crystal  space group  case  method  remark  defect–dislocation interaction energy, attraction counted as positive, Fermi energy 0.23 eV above the valence band edge [eV]  defect–dislocation interaction energy, attraction counted as positive, Fermi energy 0.93 eV above the valence band edge [eV]
cubic Si  Fd$\bar{3}$m, no. 227  Cr substituting for Si at the Lomer dislocation, Burgers vector 1/2⟨110⟩, line along ⟨110⟩, glide plane (001), core structure: 5/7 ring, one defect per 15.4 Å of line  HSE06 on r2SCAN geometries  the same calculation in r2SCAN missed its lab check; may be much too strong, as the cell's other dislocations add to the shear; the crystal between the cell's cores is strongly sheared  0.89  1.54